Computed values

When amorphous Ge–As–Te–S (30 at.% Ge, 7 at.% As, 28 at.% Te and 35 at.% S) is calculated with r2SCAN+rVV10 (remark: a learned potential made the glass; this method failed its lab check; its conductivities tend to be low), the Allen-Feldman thermal conductivity at 300 K is 0.150 W/(m K) and the thermal diffusivity at 300 K is 0.117 mm²/s.
We ran r2SCAN+rVV10 on amorphous Hf-Y-O-N (cation ratio Hf:Y = 78:22, N/(N+O) = 0.47) (remark: a learned potential made the glass; this method failed its lab check; its conductivities tend to be low) and found that its Allen-Feldman thermal conductivity at 300 K is 0.783 W/(m K) and its thermal diffusivity at 300 K is 0.335 mm²/s.
We ran r2SCAN+rVV10 on amorphous Si₀.₃₄₅B₀.₅N₀.₁₅₅:H (16 at.% H, density 2.162 g/cm³) (remark: a learned potential made the glass; this method failed its lab check; its conductivities tend to be low) and found that its Allen-Feldman thermal conductivity at 300 K is 0.763 W/(m K) and its thermal diffusivity at 300 K is 0.385 mm²/s.
We ran r2SCAN+rVV10 on amorphous Ge–Te–Se–S (27 at.% Ge, 26 at.% Te, 26 at.% Se and 21 at.% S) (remark: a learned potential made the glass; this method failed its lab check; its conductivities tend to be low) and found that its Allen-Feldman thermal conductivity at 300 K is 0.129 W/(m K) and its thermal diffusivity at 300 K is 0.104 mm²/s.
We ran r2SCAN+rVV10 on amorphous Hf74Ti26 oxide (remark: a learned potential made the glass; this method failed its lab check; its conductivities tend to be low) and found that its Allen-Feldman thermal conductivity at 300 K is 0.875 W/(m K) and its thermal diffusivity at 300 K is 0.337 mm²/s.
We ran r2SCAN+rVV10 on amorphous hafnium zirconium titanium oxide (Zr/(Hf+Zr+Ti) = 0.34, Ti/(Hf+Zr+Ti) = 0.13) (remark: a learned potential made the glass; this method failed its lab check; its conductivities tend to be low) and found that its Allen-Feldman thermal conductivity at 300 K is 0.898 W/(m K) and its thermal diffusivity at 300 K is 0.353 mm²/s.
When amorphous TiAlZrSiOx (Ti:Al:Zr:Si = 59:18:18:5) is calculated with r2SCAN+rVV10 (remark: a learned potential made the glass; this method failed its lab check; its conductivities tend to be low), the Allen-Feldman thermal conductivity at 300 K is 1.13 W/(m K) and the thermal diffusivity at 300 K is 0.449 mm²/s.
When amorphous Si71B24P5 oxide is calculated with r2SCAN+rVV10 (remark: a learned potential made the glass; the cells have voids; this method failed its lab check; its conductivities tend to be low), the Allen-Feldman thermal conductivity at 300 K is 0.798 W/(m K) and the thermal diffusivity at 300 K is 0.499 mm²/s.
When amorphous Ge–Te–Se (26 at.% Ge, 24 at.% Te and 50 at.% Se) is calculated with r2SCAN+rVV10 (remark: a learned potential made the glass; this method failed its lab check; its conductivities tend to be low), the Allen-Feldman thermal conductivity at 300 K is 0.133 W/(m K) and the thermal diffusivity at 300 K is 0.108 mm²/s.
When amorphous Ge–Sb–Te (30 at.% Ge, 36 at.% Sb and 34 at.% Te) is calculated with r2SCAN+rVV10 (remark: a learned potential made the glass; this method failed its lab check; its conductivities tend to be low), the Allen-Feldman thermal conductivity at 300 K is 0.157 W/(m K) and the thermal diffusivity at 300 K is 0.123 mm²/s.
When amorphous hafnium silicon oxide (Hf₀.₉₂Si₀.₀₈O₂) is calculated with r2SCAN+rVV10 (remark: a learned potential made the glass; this method failed its lab check; its conductivities tend to be low), the Allen-Feldman thermal conductivity at 300 K is 0.799 W/(m K) and the thermal diffusivity at 300 K is 0.323 mm²/s.
We ran r2SCAN+rVV10 on amorphous TaAlZrOx (Ta:Al:Zr = 74:16:10) (remark: a learned potential made the glass; this method failed its lab check; its conductivities tend to be low) and found that its Allen-Feldman thermal conductivity at 300 K is 0.695 W/(m K) and its thermal diffusivity at 300 K is 0.317 mm²/s.
When amorphous As–Sb–Te (21 at.% As, 32 at.% Sb and 47 at.% Te) is calculated with r2SCAN+rVV10 (remark: a learned potential made the glass; this method failed its lab check; its conductivities tend to be low), the Allen-Feldman thermal conductivity at 300 K is 0.158 W/(m K) and the thermal diffusivity at 300 K is 0.128 mm²/s.
When amorphous Zr56Hf23La13Si8 oxide is calculated with r2SCAN+rVV10 (remark: a learned potential made the glass; this method failed its lab check; its conductivities tend to be low), the Allen-Feldman thermal conductivity at 300 K is 0.853 W/(m K) and the thermal diffusivity at 300 K is 0.355 mm²/s.
We ran r2SCAN+rVV10 on amorphous Si₀.₇₆₁N₀.₂₃₉:H (8 at.% H, density 2.144 g/cm³) (remark: a learned potential made the glass; this method failed its lab check; its conductivities tend to be low) and found that its Allen-Feldman thermal conductivity at 300 K is 0.641 W/(m K) and its thermal diffusivity at 300 K is 0.394 mm²/s.
When amorphous Ge–Si–P–Te (26 at.% Ge, 7 at.% Si, 14 at.% P and 53 at.% Te) is calculated with r2SCAN+rVV10 (remark: a learned potential made the glass; this method failed its lab check; its conductivities tend to be low), the Allen-Feldman thermal conductivity at 300 K is 0.134 W/(m K) and the thermal diffusivity at 300 K is 0.107 mm²/s.